Calculated properties

According to WC, ReMnHg$_{2}$O$_{6}$ in Fm-3m (remark: not the ground state; doubtful: it includes the strain energy of another functional's geometry) has an energy of mixing from HgReO3 and HgMnO3 in the Pm-3m structure of -36.55 meV/atom.